- RbLaF4 (space group R-3m), element: F, temperature: 800, vacancies: 0: PET-MAD corrected by r2SCAN+U, by classical dynamics log10 of F's tracer diffusion coefficient (or its upper limit) at 800 K in the perfect crystal, in dynamics under a potential corrected by DFT -6.58 cm²/s, log ionic conductivity of F (or its upper limit) at 800 K in the perfect crystal -1.36 log₁₀ of S/cm